{"compound": "amorphous In-Ga-Zn oxide (In:Ga:Zn = 2:1:1)", "system": "O atom (neighbours Ga at 1.86 Å (which has 4 O), Ga at 1.97 Å (5 O), In at 2.11 Å (6 O); 2.4 Å from the defect) at an O vacancy (charge 0; the missing O was bonded to 2 Ga and 1 Zn; nearest metals Zn at 1.5 Å, Ga at 1.6 Å, Ga at 2.3 Å, Ga at 2.5 Å and Ga at 3.4 Å)", "method": "LAK ΔSCF on r²SCAN geometries", "remark": "not checked against measurements; a learned potential made the glass", "O 1s binding energy relative to the average for oxygen in the defect-free film [eV]": 0.08}
{"compound": "amorphous InGaZnO4", "system": "O atom (bonded to 1 In, 1 Ga and 1 Zn; 3.18 Å from the defect) at an O vacancy (charge 0; the missing O was bonded to 2 Ga and 1 Zn; nearest metals Ga at 1.6 Å, Zn at 1.6 Å, Ga at 1.7 Å, Zn at 3.1 Å and In at 3.3 Å)", "method": "LAK on r²SCAN geometries", "remark": "such values missed their lab check; a learned potential made the glass", "C_Q(¹⁷O) [MHz]": 5.20}
{"compound": "the gas-phase ion-pair formation e⁻ + CoOBr2 → CoOBr⁺ (rearranged) + Br⁻ + e⁻", "method": "PBE0-D3(BJ)//ωB97X-D3(BJ)", "remark": "not checked against measurements", "thermodynamic energy threshold E_thr at 0 K [eV]": 8.20}
{"compound": "gaseous InO(OH)", "system": "name: hydroxooxoindium", "method": "ωB97M-V//ωB97X-D3(BJ)", "energy change of the cation on relaxation from the neutral geometry [eV]": -0.21, "energy of the relaxed anion relative to the anion at the neutral geometry [eV]": -0.89}
{"compound": "peroxide O-O bond arising from self-trapping of holes (net charge +2) in amorphous In-Ga-Zn-O with [In]:[Ga]:[Zn] = 5:1:3", "system": "on atoms within a few Å of an O site at the top of the valence band, originally bonded to Zn at 1.98 Å, Ga at 1.99 Å, Zn at 2.16 Å, In at 2.16 Å", "method": "r2SCAN", "remark": "a learned potential made the glass; not checked against measurements, and a related check on crystals missed; a single hole may be bound too weakly; one site in one model; the holes would rather be in the valence band", "effective correlation energy U_eff [eV]": 0.08}
{"compound": "amorphous HfO2 with 6.7 OH per nm²", "system": "reaction O-H* + MoOF4 → O-MoOF3* + HF, 1.19 nm² cell", "method": "optB88-vdW//r²SCAN+rVV10", "remark": "not checked against measurements; one patch of a glass that a learned potential made", "E(adsorbed products) − E(separated reactants) [eV]": -1.30, "ΔE_r for non-interacting reactants going to non-interacting products [eV]": -0.63, "reaction energy including product desorption, relative to the separated reactants, with the surface annealed [eV]": -1.31, "energy required to desorb the gaseous product [eV]": 0.67}
{"compound": "isolated system of one neutral beryllium atom and one neutral chlorine atom", "system": "most stable electronic state found, E = 0 for the dissociated atoms", "method": "scalar-relativistic Hartree-Fock", "remark": "not checked against measurements", "interatomic potential at 0.7 Å [eV]": 85.64, "interatomic potential at 0.8 Å [eV]": 57.62, "interatomic potential at 0.9 Å [eV]": 37.77, "interatomic potential at 1 Å [eV]": 23.34, "interatomic potential at 1.1 Å [eV]": 13.28, "interatomic potential at 1.2 Å [eV]": 6.556}
{"compound": "0.5 ML O(3-fold hollow)/Mo(110)-(2×1)", "system": "surface Mo atom (bonded to 2 O and 10 Mo, and to Cl of the adsorbate; 1.1 Å below the adsorbate-free surface's top heavy atom; one of 2 alike) beside the adsorbed product of the step HfCl4 → HfCl3* + Cl*, surface coverage 0.89 nm⁻²", "method": "PBEsol ΔSCF on r²SCAN+rVV10 geometries", "remark": "its lab check passed, but had no case like this; the product may have lower forms", "Mo 3d5/2 core-electron binding energy (CEBE) from E_F on a scale anchored to one measured line [eV]": 228.24, "E_B(Mo 3d5/2) − E_B(substrate Mo 3d5/2) [eV]": 0.34}
{"compound": "clean TiN (100) facet", "system": "tetrakis(dimethylamido)hafnium adsorbed on a full inhibitor layer of 3-hexyne (bound by hexyne → C6H9* + ½ H2; 2.8 per nm²), less one molecule per cell,, 1.78 nm² supercell", "method": "optB88-vdW//r²SCAN+rVV10", "remark": "not checked against measurements; its electronic state is in doubt", "E_ads of the molecule (negative = bound) [eV]": -1.24}
{"compound": "amorphous GeS2", "system": "one H2 molecule, at one cell's lowest site, centred 3.29 Å from the nearest atom of the undisturbed glass, closest contact H to S 3.15 Å, at rest", "method": "r²SCAN+rVV10", "remark": "a learned potential made the glass", "QTAIM charge of the molecule [e]": -0.01, "bond length r of the molecule [Å]": 0.748, "max. atomic displ. (host atoms) [Å]": 0.09, "glass deformation energy E_def [eV]": 0.00}
{"compound": "wurtzite GaN with Zn on 8.33% of the cation sites and Ti on 8.33% of the cation sites", "system": "(0001) film at +2% biaxial strain, one quasi-random Ga40Zn4Ti4N48 cell", "method": "r²SCAN+rVV10", "cell volume normalized per cation site [Å³]": 23.52, "c/a ratio": 1.568, "⟨u⟩": 0.3837, "mean biaxial stress (tension positive) [GPa]": 7.7}
{"compound": "PH3 on the clean rutile SnO2(110) surface", "system": "molecular adsorption, coverage 0.78 nm⁻²", "method": "r²SCAN+rVV10", "remark": "electrons probably enter the slab's conduction band, so it's sensitive to the cell and method; a lower structure may have been missed", "net Bader charge of the adsorbate [e]": 1.58, "ΔE_vac on adsorption [eV]": -2.09}
{"compound": "P-4m2 phase of Si3Ge with 1.5×10²¹ phosphorus atoms per cubic centimeter filling 12.5% of the germanium lattice positions", "system": "non-SOC calculation, ordered alloy host at its undoped r2SCAN lattice constants, periodic neutral impurity array", "method": "TASK on r²SCAN geometries", "remark": "not checked against measurements; the sampled k-points may miss some valleys", "electron Fermi energy (E_F − E_c) with the donors replaced by host atoms and their electrons compensated by jellium [eV]": 0.622}
{"compound": "diffusion of gallium along a Σ7 (321)[-111] symmetrical tilt grain boundary in face-centered cubic gold", "method": "RPBE", "remark": "the same calculation in r2SCAN missed its lab check", "activation energy for diffusion along [-111] (including any defect formation energy) [eV]": 0.62, "activation energy for diffusion along [1-45] (including any defect formation energy) [eV]": 0.62, "activation energy in the easiest direction minus the bulk value [eV]": 0.08, "activation energy in the easiest direction minus the bulk value, plus the segregation energy [eV]": -0.35}
{"compound": "Ru", "space_group": "P6_3/mmc, no. 194", "system": "free-standing 2.35 nm thick (0001) film, thickness 11 ML, temperature 300 K, current direction [11-20]", "method": "r2SCAN", "remark": "not checked against measurements", "ballistic conductance per unit width at E − E_F = -0.2 eV [G₀/nm]": 44.2, "ballistic conductance per unit width at E − E_F = -0.1 eV [G₀/nm]": 44.1, "ballistic conductance per unit width at E − E_F = +0.1 eV [G₀/nm]": 48.7, "ballistic conductance per unit width at E − E_F = +0.2 eV [G₀/nm]": 48.7}
{"compound": "rutile-type TiO2 with 1 substitutional Ba on the Ti sublattice and 1 vacancy on the O sublattice per 16-formula-unit cell", "system": "lowest-energy configuration found, zero stress, space group P1", "method": "LDA", "remark": "not checked against measurements; the rutile cell is partly reconstructed; the rutile cell can't hold a distortion that may lower it", "calculated VBM–CBM gap [eV]": 2.15}
{"compound": "Cu_4 cluster on the clean GaAs(110) surface", "system": "energetically best arrangement flat on the substrate", "method": "r²SCAN+rVV10", "remark": "an atom lies within the surface; the flat form isn't level", "d_min(Cu-Cu) in the cluster [Å]": 2.41, "minimum distance to surface Ga atoms [Å]": 2.38, "cluster charge by Bader (QTAIM) partitioning [e]": 0.39, "Σm_Hirshfeld over the cluster atoms (spin only) [Bohr magnetons]": 0.0, "binding energy of the cluster to the surface, relative to the free cluster in the same frozen geometry (positive if bound) [eV]": 7.67}
{"compound": "reaction Ru(tmm)(CO)2* → Ru(CO)2* + tmm* on Al-terminated RuAl(100)", "system": "tmm: trimethylenemethane", "method": "r²SCAN+rVV10//rev-vdW-DF2", "remark": "the same calculation in rev-vdW-DF2 missed its lab check; a bond is so stretched that an adsorbate may be little more than its pieces", "activation energy (E_a) relative to the adsorbed reactant state [eV]": 0.34}
{"compound": "W", "space_group": "Im-3m, no. 229", "system": "Ag on W's site at the 1/2⟨111⟩ edge dislocation, b = 1/2⟨111⟩, line direction ⟨112⟩, slip plane (110), defect spacing of 7.7 Å along the line", "method": "PBEsol", "shortest interatomic distance to Ag in the bulk crystal [Å]": 2.77, "q_Löwdin(Ag), bulk [e]": 0.62}
{"compound": "fcc Ir", "space_group": "Fm-3m", "system": "S on Ir's site", "method": "r2SCAN", "remark": "the same calculation in PBEsol missed its lab check", "lowest principal value of the force dipole tensor (positive when it dilates the crystal) [eV]": 5.0, "intermediate eigenvalue of the elastic dipole tensor (positive for lattice expansion) [eV]": 5.0, "highest principal component of the elastic dipole tensor, P_max (positive for expansion of the host) [eV]": 7.3}
{"compound": "L12 Al3Sc", "space_group": "Pm-3m, no. 221", "method": "r²SCAN + Boltzmann transport", "remark": "this method missed its lab check", "EMFP at 295 K (ρλ product / phonon-limited resistivity) [nm]": 21.5, "electronic mean free path at 295 K, weighted by contribution to the current [nm]": 23.1}
{"compound": "the reactant complex of the gas-phase ligand exchange Pt(acac)2 + AlH3 → PtH(acac) + AlH2(acac)", "system": "singlet; acac: acetylacetonate", "method": "ωB97M-V//ωB97X-D3(BJ)", "remark": "not checked against measurements", "ΔH_298 with respect to the isolated reactants [kJ/mol]": -80.9}
{"compound": "gaseous (3-dimethylaminopropyl)dimethylindium (InMe2(dmp))", "system": "C atom (bonded to 3 H and N; one of 2 alike), in the isolated-molecule limit", "method": "r²SCAN ΔSCF on r²SCAN+rVV10 geometries", "remark": "its lab check passed, but lacked some of these elements", "vacuum-referenced C 1s core-level binding energy calibrated against one experimental peak [eV]": 291.64, "C 1s binding energy shift relative to C bonded to 4 H in gas-phase CH4 [eV]": 0.80, "C 1s BE shift, initial-state part (reference: C bonded to 4 H in gas-phase CH4) [eV]": 1.59, "C 1s final-state shift (screening part only) vs. C bonded to 4 H in CH4(g) [eV]": -0.79}
{"compound": "gas-phase ion-pair formation e⁻ + CH2=CMeCOOMe → CH3C(CH2)CO⁺ + OCH3⁻ + e⁻", "system": "parent molecule: methyl methacrylate", "method": "ωB97M-V//ωB97X-D3(BJ)", "remark": "not checked against measurements", "thermodynamic energy threshold E_thr at 0 K [eV]": 9.36}